Calculated properties

tetragonal Ti2N2O (I4/mmm) by LDA => shear modulus (Hill average) 44.70 GPa, Young's modulus (Hill average) 124.3 GPa, elastic constant C11 232.1 GPa, elastic constant C12 198.0 GPa, elastic constant C13 146.9 GPa